Computed values

LDA predicts that the molybdenum rhenium selenide MoReSe4 (space group No. 8) (remark: doubtful: it includes the strain energy of another functional's geometry) has a ΔEf of -0.43 eV atom⁻¹.